Calculated properties

compound	space group	case	theory	remark	result	experiment
HfGe	-	(001)-oriented film, ~10 Å thick, outermost Ge replaced by Ni	HSE06	-	density of states N(E) averaged over approximately E_F ± 0.2 eV 0.512 states/eV per atom	-
B₃P₂N	Cmcm	-	r2SCAN+rVV10	-	avg. distance from P to its 3 NNs 1.863 Å	-
FeCr₂Se₄	C2/m	(110)-oriented surface, 13.6-Å-thick slab	PBEsol	-	mean nearest-neighbor separation 2.389 Å; z_max − z_min of the slab's atomic positions 12.61 Å; shortest interatomic distance 2.336 Å	-
Ca₂GeTe₃	Immm	-	HSE06	-	computed electronic band gap 1.61 eV	-
Sr₃PbTe₄	P4/mmm	(110)-oriented surface, 13.1-Å-thick slab	PBEsol	-	CBM depth below vacuum 2.95 eV	-
η-Ti₃Cu₃O	-	copper-site iron (FeCu) (6-fold site), 1 in every 12 substituted	r²SCAN	-	density of states N(E) averaged over approximately E_F ± 0.4 eV 0.751 states/eV per atom; near-E_F spin polarization 6.77 %; net spin magnetization integrated over the cell 2.877 μB; largest local spin magnetic moment μ_spin 2.934 μB	-
Hg2ZnSTe2	I-4m2	(100) surface, 8.7 Å film	r²SCAN	-	CBM depth below vacuum 4.39 eV	-
Zr₂TiIr₂RhIn₃	Amm2	-	rMS-RPBEl	doubtful: it includes the strain energy of another functional's geometry	E_f -0.63 eV atom⁻¹	-
Mg₂CdTe₃	Cc	(010)-oriented surface, 20.5-Å-thick slab	PBEsol	-	IP 5.71 eV	-
InGa₄PAs₄	Imm2	-	PBEsol	-	effective mass of electrons 0.03 mₑ	-
Nb₆CN₂	P3̄1m	-	r2SCAN+SOC	-	density of states N(E) averaged over approximately E_F ± 0.2 eV 0.337 states/eV per atom	-
MgCd₅S₂Se₄	Cm	-	PBEsol	-	directional harmonic mean hole mass ⟨1/m_h*⟩⁻¹ 0.259 mₑ	-
WSTe	F4̄3m	(001)-oriented surface, 5.1-Å-thick slab	HSE12s	-	IP 5.06 eV	-
Na₂ThF₆	P3̄1m	neutral sodium vacancy (VNa), 27 atoms per supercell	PBEsol	-	net spin magnetization integrated over the cell 1 μB; largest local spin magnetic moment μ_spin 0.070 μB	-
Hf2S3	R-3	(11-20) surface, 12.1 Å film	SevenNet-0 (machine-learned potential)	-	surface energy σ 0.65 J m-2	-
Sr2AuSb	Fm-3m	(110) surface, 5.5 Å film	r²SCAN	-	CBM depth below vacuum 2.60 eV	-
Pd4Cu5	Immm	neutral Cu vacancy (next to 8 Cu and 4 Pd), 27-atom cell	HSE06	-	density of states N(E) averaged over approximately E_F ± 0.4 eV 0.323 states/eV per atom	-
Ga4Al2P3As3	P-4m2	In substituting for Ga (site 1 of 2), 1 in 16	LDA	doubtful: it includes the strain energy of another functional's geometry	substitutional energy 0.47 eV	-
SrNi2Si2	I4/mmm	(101) surface, 3.7 Å film	LDA	doubtful	density of states N(E) averaged over approximately E_F ± 0.2 eV 0.582 states/eV per atom	-
VFeIrPt	Pmmm	iron-site cobalt (Co_Fe), 1 in every 8 substituted	r²SCAN	doubtful	density of states N(E) averaged over approximately E_F ± 0.4 eV 0.566 states/eV per atom; near-E_F spin polarization -65.78 %; net spin magnetization integrated over the cell 12.78 μB; largest local spin magnetic moment μ_spin 3.108 μB	-
Pd₃Te	I4̄	-	HSE06	-	computed electronic band gap 0.00 eV	Pd3Te (phase not stated): band gap = 0 eV (a metal, no gap)
Mg₂Cd₃S₄Se	Imm2	(100)-oriented surface, 8.2-Å-thick slab	r2SCAN+rVV10	-	CBM depth below vacuum 3.86 eV	-
Ta₅W₂	R3̄m	-	EAM (force field)	without LO-TO splitting	highest Γ-point phonon frequency 168 cm-1	-
Mn₃Rh₂Pt	P3̄m1	-	r²SCAN	-	volume per atom 14.2 Å³ per atom	-
Sc₂Co₂Si	Immm	(100)-oriented surface, 7.5-Å-thick slab	PBEsol	-	work function 3.83 eV	-
Cs₂ThH₂S₄	P1̄	(110)-oriented surface, 13.1-Å-thick slab	PBEsol	-	IP 4.76 eV	-
Au₂Zn₂Al	-	(010)-oriented film, thickness: approx. 14 Å, indexing: ordered cell, substitution: Cu for outermost Au	r²SCAN	doubtful: the cells may differ in a second way, such as a distortion that only some of them made, so their differences needn't come from the stated change	work function 4.51 eV	-
Cs₂K₂CdP₂	R3̄m	(112̄0)-oriented surface, 8.6-Å-thick slab	HSE06	-	IP 2.89 eV	-
La4BiTe7	P-4m2	-	r2SCAN+SOC	doubtful	density of states N(E) averaged over approximately E_F ± 0.4 eV 0.192 states/eV per atom	-
YSc₃GeBiTe₂	Pm	-	PBEsol	-	incompressibility 68 GPa	-
SrGe₂	R3̄m	germanium-site tin (SnGe) (site 1 of 2), 1 in every 16 substituted	r²SCAN	-	lattice parameter along the a axis 4.146 Å; lattice constant c 31.99 Å; average distance from the dopant site to its 3 nearest neighbors 2.727 Å; ΔV/V (per-atom volumes) 1.727 %	-
RbKNaSb	P3̄m1	(101̄0)-oriented surface, 9.7-Å-thick slab	r2SCAN+SOC	doubtful: it includes the strain energy of another functional's geometry	surface energy σ 0.44 J m-2	-